DFT results

## tetragonal ordered Mg0.5Zn0.5Cl2 (space group P-4m2), Li_Mg, 1/4 substitution
SevenNet-0+D3(BJ) (machine-learned potential) results
substitutional energy: 2.11 eV

## 1T-TiS2 (space group P-3m1), P_S, (0001)-oriented, in-plane biaxial strain of +1.5%, 1 of 18 sites doped
PBE+D3(BJ) results
substitutional energy: 2.00 eV

## In3GaO6 (space group R3), Sn substituting for In (site 3 of 3), 1 in 12
MACE-MPA-0 (machine-learned potential) results
substitutional energy: 0.16 eV

## tetragonal ordered CdSe0.75Te0.25 (space group P4/mmm), Sb_Te, 1/4 substitution
PBEsol results
remark: doubtful
substitutional energy: 0.98 eV

## cubic In4PN3 (space group P-43m), Te_P, 1/4 substitution
PBEsol results
remark: doubtful: it includes the strain energy of another functional's geometry
substitutional energy: 0.71 eV

## orthorhombic NbWMo2S8 (space group Pmm2), vanadium substituting for molybdenum (site 1 of 2), 1/4 substitution
MACE-MPA-0 (machine-learned potential) results
remark: doubtful: it includes the strain energy of another functional's geometry
substitutional energy: 0.17 eV

## trigonal BaMg2P2 (space group P-3m1), Cu_Mg, 1/12 substitution
PBEsol results
substitutional energy: 2.05 eV

## Nb2SSe3 (space group P3m1), As substituting for S, 1 in 4
PBE+D2 results
remark: doubtful: it includes the strain energy of another functional's geometry
substitutional energy: 1.89 eV